Simulation summary

Calculations on a (111)-oriented tetragonal Zn8Be8Ge15WN32 surface (P-4) with DFT (r2SCAN) yield a surface energy of 1.82 J/m2.

With DFT (r2SCAN), we obtain for a (210)-oriented cubic TcBaO3 surface (Pm-3m) a surface energy of 1.55 J/m2.

Calculations on a (112)-oriented monoclinic GaYSrGeO6 surface (Pc) with r²SCAN+rVV10 yield a surface energy of 1.55 J/m2.

Calculations on the (112) surface plane of tetragonal germanium(IV) sulfide (GeS2) (I41/acd) with DFT (r2SCAN) yield a surface energy of 0.39 J/m2.

With DFT (r2SCAN), we obtain for a (110)-oriented tetragonal RuSc2Te2 surface (I-42d) a surface energy of 0.89 J/m2.

Calculations on a (211)-oriented tetragonal Rh2NiV5 surface (P-4m2) with DFT (r2SCAN) yield a surface energy of 2.64 J/m2.

With r²SCAN+rVV10, we obtain for the (001) surface plane of matlockite (lead fluorochloride) a surface energy of 0.28 J/m2.

With DFT (r2SCAN), we obtain for a (101)-oriented tetragonal AlNaGeO4 surface (I-4) (remark: perhaps lowered by a distortion) a surface energy of 1.39 J/m2.

Calculations on a (112)-oriented tetragonal SnMgCu2Te4 surface (I-42m) with r²SCAN+rVV10 (remark: may be polar) yield a surface energy of 0.49 J/m2.

Calculations on a (411)-oriented tetragonal Ni8Nb surface (I4/mmm) with DFT (r2SCAN) yield a surface energy of 2.50 J/m2.

Calculations on the (311) surface of SnNbO4 (Cmmm) with r²SCAN+rVV10 (remark: perhaps lowered by a distortion) yield a surface energy of 0.54 J/m2.

With DFT (r2SCAN), we obtain for a (310)-oriented tetragonal Sc8SbO32As7 surface (I-42m) a surface energy of 0.91 J/m2.

With DFT (r2SCAN), we obtain for a (111)-oriented orthorhombic Ba3AuP8F48 surface (Fmm2) (remark: perhaps lowered by a distortion) a surface energy of 0.18 J/m2.

Calculations on the (011) surface of Ca7BeMn8Te8O48 (P1) with r²SCAN+U (remark: may be polar) yield a surface energy of 1.18 J/m2.

With DFT (r2SCAN), we obtain for a (010)-oriented orthorhombic Ti2LiN3 surface (Fddd) a surface energy of 1.13 J/m2.

Calculations on the (11-20) surface of FeZr6Br12 (R-3) with r²SCAN+rVV10 yield a surface energy of 0.22 J/m2.

Calculations on a (310)-oriented spinel zinc gallate surface (Fd-3m) with DFT (r2SCAN) (remark: may be polar) yield a surface energy of 1.60 J/m2.

Calculations on a (123)-oriented orthorhombic Al6Os2Ni3 surface (Immm) (spin polarisation off) with DFT (r2SCAN) yield a surface energy of 2.01 J/m2.

With DFT (r2SCAN), we obtain for the (10-11) surface of BaBiSbO6 (P312) a surface energy of 0.79 J/m2.

With DFT (r2SCAN), we obtain for the (10-10) surface of Zn8I2O15 (P-31m) a surface energy of 0.69 J/m2.

Calculations on the (11-1) surface of Cd6ZnSb2Te4 (C2) with r²SCAN+rVV10 (remark: may be polar) yield a surface energy of 0.46 J/m2.

Calculations on the (01-13) surface of CsSc2S3 (P-3m1) with DFT (PBEsol) yield a surface energy of 0.50 J/m2.

With DFT (r2SCAN), we obtain for a (11-1)-oriented monoclinic Ca10As2S7 surface (P21/c) (remark: may be polar) a surface energy of 0.66 J/m2.

Calculations on a (110)-oriented tetragonal NbSr2O4 surface (I4/mmm) with r²SCAN+rVV10 yield a surface energy of 1.16 J/m2.